DFT results

formula; space group; system; method; remark; result; expt.
P; Amm2; -; revPBE0; -; calculated Eg^dir 2.566 eV; P (A17, Cmce): band gap 0.3 eV
Y2NO; R-3m, no. 166; -; DFT (PBEsol); -; K0 167 GPa; -
TaWCo4; Cmmm; -; vdW-DF2; -; "density of states within about 0.2 eV of the Fermi energy 1.504 states/eV per atom; near-EF spin polarization -62.17 %; largest atomic spin magnetic moment 0.721 Bohr magnetons"; -
Sc5FeS6 (scandium iron sulfide); P-31m, no. 162; -; DFT (r2SCAN); not the ground state; "polycrystalline transverse sound velocity 3.963 km/s; elastic Debye temperature θD 504.3 K"; -
Sc4AsSb3; Cmmm; -; MACE-MPA-0 (machine-learned potential); -; cell volume per atom 24.3 Å^3/atom; -
Hf-Zn-In compound Hf2ZnIn; P4/mmm, no. 123; -; DFT (r2SCAN); -; "density of states within about 0.2 eV of the Fermi energy 0.778 states/eV per atom; ⟨vF⟩ 3.401 10⁵ m/s; ħω_p (directional average) 4.124 eV; in-plane Drude plasma frequency 4.591 eV; ρ × λ (directional average) 12.79 10⁻¹⁶ Ω m²; basal-plane ρλ 10.81 10⁻¹⁶ Ω m²"; -
Ti2CdN (titanium cadmium nitride); Cmcm, no. 63; lattice fixed to that of Zr2CdN; DFT (r2SCAN); -; calculated Eg 0.00 eV; -
Al4N3P; P-43m, no. 215; (001)-plane biaxial strain: +2.25%, cell clamped out of plane; DFT (LDA); -; "energy relative to the unstrained structure 13.15 meV atom⁻¹; half-trace of the in-plane stress tensor (compression negative) 7.461 GPa"; -
SrMgO4 (strontium magnesium oxide); C2, no. 5; -; WC; -; cell volume per atom 12.3 Å^3/atom; -
HfTiSnO6 (hafnium titanium tin oxide); P312, no. 149; pressurized to 4.5 GPa; DFT (PBEsol); without LO-TO splitting; ω_max(Γ) 733 1/cm; -
Nb-V-W compound NbVW2; P4/mmm, no. 123; -; DFT (r2SCAN); -; "density of states within about 0.2 eV of the Fermi energy 0.748 states/eV per atom; ⟨vF⟩ 6.002 10⁵ m/s; ħω_p (directional average) 7.717 eV; in-plane Drude plasma frequency 7.799 eV; ħω_p,c 7.551 eV; ρ × λ (directional average) 6.500 10⁻¹⁶ Ω m²"; -
GaCdSbTe; R3m, no. 160; -; DFT (PBEsol); -; "frequency of the lowest Γ-point optical mode (negative values denote imaginary frequencies) 33.45 1/cm; direction-averaged lattice contribution to the thermal conductivity at room temperature 6.714 W/m·K; lattice thermal conductivity perpendicular to the c axis at room temperature 6.991 W/m·K; lattice thermal conductivity κL along c at room temperature 6.160 W/m·K; lattice thermal conductivity (κxx + κyy + κzz)/3 at room temperature with one isotope per element 6.846 W/m·K"; -
CaNb2O6 (calcium niobium oxide); C2/m, no. 12; -; DFT (r2SCAN); -; low-frequency dielectric constant 15.0; CaNb2O6 (Pbcn): static permittivity 22.8 (298 K, component 11, at 5-500 kHz)
Ti-Sn compound Ti3Sn; Cmcm, no. 63; -; r2SCAN+rVV10; -; density of states within about 0.2 eV of the Fermi energy 1.031 states/eV per atom; -
V-Cr-Fe compound V4CrFe; P4/mmm, no. 123; -1% biaxial strain parallel to (001); WC; -; calculated Eg 0.00 eV; -
K2TeO4; I4/mmm, no. 139; -; DFT (PBEsol); -; formation enthalpy -1.49 eV per atom; -